{"compound": "ML WSe2/Mo(110)", "method": "r2SCAN+rVV10 with HSE06 band edges", "remark": "this method failed a lab check: a barrier's change between two contacts, against spectra", "electron Schottky barrier [eV]": 0.736, "hole Schottky barrier [eV]": 1.014}